crystal & system & functional & bond order (Wiberg) of the Al–Sb linkage to the departing fragment & intrinsic atomic orbital partial charge on the central aluminum atom [e] & leaving-antimony IAO charge [e] \\
\hline
the intermediate in the aqueous cleavage of the Al-Sb bond of AlCl2(H2O)-SbH2 (a cluster model of AlSb) by HCl & 3 further explicit waters, etchant at 1 mol/L, its parts already together, direct path with no adduct; at this point: with the bond whole and no new group other than water on the metal & ωB97M-V/SMD//B3LYP-D4 & 0.34 & 1.12 & 0.48 \\